Computed values

When PtNiTl4Br8 in I4/mmm, No. 139 is calculated with PBE0 (remark: doubtful: it includes the strain energy of another functional's geometry), the energy relative to the composition-weighted average of Tl2PtBr4 and Tl2NiBr4 in their P4/mmm forms is -0.889 meV/atom.